r2SCAN + harmonic transition-state theory run on an O vacancy near the interface of orthorhombic Hf0.5Zr0.5O2(100) on amorphous SiO2, 1.8 Å into the amorphous SiO2 from interface 1, total charge 0, reaction: Si-Si + HF → Si-F + H-Si (remark: one path at one site in one model; an end point may not be fully relaxed; may include a change elsewhere in the stack; the path dips below its end; the products have a lower arrangement; only H's modes are counted; no tunnelling; not checked against measurements) finished: kinetic isotope effect on the reverse rate, hydrogen over deuterium (at 125 °C) = 2.3, kinetic isotope effect on the reverse rate, hydrogen over deuterium (at 400 °C) = 1.8
ωB97X-D3(BJ) run on gas-phase silylation reaction ReCl5 + SiHCl3 → Re(SiCl3)Cl4 + HCl finished: activation entropy at 298 K and 1 bar (from separated reactants, triplet path) = -163.6 J/(mol K), zero-point contribution to the activation enthalpy (from separated reactants, triplet path) = -5.9 kJ/mol
r2SCAN+rVV10 run on single Al adatom at an A-type step on Al(111) with Cu in every other edge site (remark: the added element's arrangement is assumed) finished: energy at the step's foot relative to the terrace = -0.842 eV
PBEsol ΔSCF on r2SCAN+rVV10 geometries run on clean (10-10)-oriented GaN surface, N atom (bonded to 2 C, and to Ga of the surface) of intact adsorbed pyridine, coverage = 1.01/nm2 (remark: not checked against measurements; less sure, as electrons probably drifted into a level that the hole pulls down) finished: core-level N 1s binding-energy shift (relative to N bonded to 2 C in gaseous pyridine) = 0.90 eV